First-principles data

LaPt3Si [Pm], neutral La vacancy, 30-atom cell, from the pure elements by DFT-PBE (remark: doubtful: it includes the strain energy of another functional's geometry) → formation energy 4.26 eV
scheelite-type PbMoO$_4$, neutral vacant O site, 24-atom supercell, referenced to the pure elements by DFT-r2SCAN → formation energy 5.17 eV
ordered AlTe$_{0.25}$Se$_{0.5}$S$_{0.25}$ [P3m1], neutral vacant S site, 32-atom supercell, referenced to the pure elements by SevenNet-l3i5 (machine-learned potential) (remark: doubtful: it includes the strain energy of another functional's geometry) → formation energy 3.36 eV
In$_2$AlN$_3$ [P3m1], neutral vacant In site (site 2 of 2), 24-atom supercell, referenced to the pure elements by PET-OMat-S (machine-learned potential) → formation energy 5.59 eV
Ag$_3$Na$_5$O$_4$ [I4/mmm], neutral vacant Na site (10-fold site), 24-atom supercell, referenced to the pure elements by AM05 (remark: doubtful: it includes the strain energy of another functional's geometry) → formation energy 1.88 eV
ordered GaP$_{0.5}$As$_{0.5}$ [P2], neutral vacant Ga site (site 4 of 4), 32-atom supercell, referenced to the pure elements by LAK (remark: doubtful: it includes the strain energy of another functional's geometry) → formation energy 4.33 eV
Ba2MnO3 [C2/c], neutral Ba vacancy (site 1 of 2), 24-atom cell, from the pure elements by r2SCAN+rVV10 (remark: not the ground state; doubtful: it includes the strain energy of another functional's geometry) → formation energy 3.91 eV
W3S5Te, neutral W vacancy (next to 6 S) in a sheet, 27-atom cell, from the pure elements by DFT-PBEsol → formation energy 6.79 eV
ordered MoS$_{0.75}$Se$_{0.75}$Te$_{0.5}$ [Pm], neutral vacant Mo site (site 1 of 4), 24-atom supercell, referenced to the pure elements by optB86b-vdW (remark: doubtful: it includes the strain energy of another functional's geometry) → formation energy 5.31 eV
2H-WSe$_2$, neutral W-on-Se antisite defect, 24-atom simulation cell, Se-rich chemical potentials by DFT-PBE (remark: doubtful: it includes the strain energy of another functional's geometry) → formation energy 7.46 eV
CaCN$_2$ [R$\bar{3}$m], neutral Cu interstitial, 32-atom supercell, referenced to the pure elements by DFT (LDA) → formation energy 3.47 eV
Zr$_2$CSn MAX phase, neutral vacant Sn site, 32-atom supercell, referenced to the pure elements by DFT-r2SCAN → formation energy 2.35 eV
MgIr$_2$O$_4$ [Fd$\bar{3}$m], neutral vacant Mg site, 28-atom supercell, referenced to the pure elements by SevenNet-0 (machine-learned potential) → formation energy 1.89 eV
wurtzite BN, neutral Li interstitial, B-rich chemical potentials, 36 atoms per supercell, biaxial ε$_∥$ = +1.5% in (0001) by DFT-PBEsol → formation energy 6.99 eV
B2 CsCl, neutral vacant Cl site, 32-atom simulation cell, Cl-rich chemical potentials by MACE-MPA-0 (machine-learned potential) → formation energy 3.36 eV
AgP$_2$BiSe$_6$, neutral P-on-Se antisite defect (3-fold site) in a sheet, 30-atom supercell, referenced to the pure elements by DFT-PBE → formation energy 1.12 eV